DFT results

With HSE06+D3(BJ), we obtain for HfPt2S2Se4 [C2/m] a calculated smallest direct gap of 1.377 eV, a hole mass (harmonic mean over directions) of 0.425 m_e, a shear modulus (Hill average) of 29.33 GPa, a Young's modulus (Hill average) of 73.43 GPa and a Poisson's ratio (Hill average) of 0.252.
With PBEsol+DMFT, we obtain for Ba2CuAuO4 [P4/mmm] (-3% biaxial strain in the (100) plane) a calculated band gap of 0.0 eV.
With MACE-MPA-0 (machine-learned potential), we obtain for LuP2O4Cl [P4/mmm] (remark: without LO-TO splitting) a highest zone-center phonon frequency of 511 cm-1.
With OFR2, we obtain for SrYAl4 [F-43m] a formation energy of -0.4 eV/atom.
With HSE06, we obtain for SrGe3Si [I4mm] a lowest optical phonon at the zone centre (negative if imaginary) of 82.05 cm⁻¹.
Calculations on ZrTi3O2S2 [P3m1] (on the lattice of ZrTi3C2S2) with HSE12s yield a density of states within about 0.2 eV of the Fermi level of 0.550 states/eV per atom.
Calculations on Ca2MgCdO4 [Cmmm] with LC-ωPBE (remark: doubtful: it includes the strain energy of another functional's geometry) yield an energy of mixing from Mg3CdO4 and Ca3CdO4 in the Cmmm structure of 57.18 meV/atom.
Calculations on KTl2TaSe4 [I-42m] with N12 yield an elastic constant C33 of 27.88 GPa, an elastic constant C44 of 3.72 GPa and a Poisson's ratio (Hill average) of 0.323.
Measurements on Mg3V2O8 (Cmce) find an optical gap of 3.85 eV (fundamental absorption boundary, optical absorption). Calculations on Mg3V2O8 (magnesium orthovanadate) [Cmce] with HSE06 yield a calculated band gap of 5.1 eV.
Calculations on RaAu2Br6 [Immm] (at the lattice parameters of RaAu2Cl6) with PBEsol (remark: without LO-TO splitting) yield a highest zone-center phonon frequency of 283 cm-1.
With PBEsol, we obtain for ZrAu3 [I4/mmm] a lowest optical phonon at the zone centre (negative if imaginary) of 100.0 cm⁻¹.
With HISS+SOC, we obtain for CdGaAsSe [R3m] (at the lattice parameters of CdInAsSe) a calculated smallest direct gap of 0.587 eV.
With evGW0@r²SCAN, we obtain for InGa2AlAs4 [P3m1] a calculated band gap of 1.3 eV.
With PBEsol, we obtain for BaAu2 [P6/mmm] a lowest optical phonon at the zone centre (negative if imaginary) of 47.23 cm⁻¹.
With PBEsol, we obtain for ZnIn2O2Se2 [C2] a lowest optical phonon at the zone centre (negative if imaginary) of 60.40 cm⁻¹.
Calculations on CaLaPdZn [Amm2] with r2SCAN yield a formation energy of -0.5 eV/atom.
Calculations on Ti8NbVCo2 [I4/mmm] (+3% isotropic strain within the (001) plane) with optB88-vdW yield a density of states within about 0.4 eV of the Fermi level of 1.593 states/eV per atom.
Calculations on LaRhAs [I41md] (-0.75% biaxial strain in the (001) plane) with r2SCAN yield a lowest optical phonon at the zone centre (negative if imaginary) of 66.34 cm⁻¹.
With PBEsol, we obtain for SrGeNb2O8 [C2/m] a transverse speed of sound in a polycrystal of 2.580 km/s and an elastic Debye temperature of 346.1 K.
With TASK, we obtain for CaAg2S2 [P-3m1] a mean electron effective mass of 0.26 m_e.
Calculations on Sr4TeSI2 [P2/m] with PBEsol yield a density of states within about 0.2 eV of the Fermi level of 0.472 states/eV per atom, a shear modulus (Hill average) of 18.24 GPa, a Young's modulus (Hill average) of 45.72 GPa, a Poisson's ratio (Hill average) of 0.253, a longitudinal speed of sound in a polycrystal of 3.393 km/s and a transverse speed of sound in a polycrystal of 1.950 km/s.
With optPBE-vdW, we obtain for WMo [Cmme] a density of states within about 0.2 eV of the Fermi level of 0.573 states/eV per atom and a mean Fermi velocity of 7.045 10⁵ m/s.
With PBEsol, we obtain for RuB [P-6m2] (+2% biaxial strain in the (10-10) plane, other dimensions held) a density of states within about 0.2 eV of the Fermi level of 0.280 states/eV per atom, a mean Fermi velocity of 6.474 10⁵ m/s, an energy relative to the unstrained cell of 19.77 meV/atom and a mean in-plane stress, positive in tension of 15.17 GPa.
Calculations on Zr2Nb2Pd [I4/mmm] with PET-OMAD-S (machine-learned potential) (remark: without LO-TO splitting) yield a highest zone-center phonon frequency of 222 cm-1.